Computed values

AgCd₂InSe₄ [Cm] by mTASK (remark: doubtful) => mh* (harmonic average over directions) 0.428 m0
oxygen (O) [I4/mmm], P = 4 GPa, initial symmetry Fmmm by LDA (remark: doubtful: it includes the strain energy of another functional's geometry) => enthalpy difference with respect to the I4/mmm structure -0.010 meV/atom
FeCo₂Ge [P4/mmm], -1.6% biaxial strain parallel to (001) by MACE-MPA-0 (machine-learned potential) => strain-induced change in total energy 1.640 meV/atom, mean biaxial stress (tension positive) -1.228 GPa
C5H4N2O3Se2 [P-1] by r2SCAN+D4 => ΔEf -0.36 eV/atom
PdFe [Pm-3m] by r2SCAN (remark: not the ground state) => V/N 14.0 Å^3/atom
C6H8S4 [P1], at 4 GPa by rev-vdW-DF2 => mh* (harmonic average over directions) 2.345 m0
SiH2Br2 [C2/c] by HSE06+D3 => unit cell dimension a 13.55 Å, lattice parameter b 4.771 Å, unit-cell parameter c 16.42 Å, ρ_calc 2.534 g cm⁻³, mean nearest-neighbor separation 1.766 Å, lattice angle β of the conventional cell 110.4 degrees
TiWN [P4/nmm] by HSE06 => elastic constant C33 561.2 GPa, elastic constant C44 134.4 GPa, ν_VRH 0.285, longitudinal sound speed in the polycrystalline material 6.453 km/s, S-wave velocity of the polycrystalline material 3.539 km/s, θD from the mean sound velocity 516.2 K